DFT results

| Crystal | Symmetry | Functional | Atomic volume [Å3/atom] |
|---|---|---|---|
| CoPdSi₄ | R3̄m, #166 | r²SCAN | 14.0 |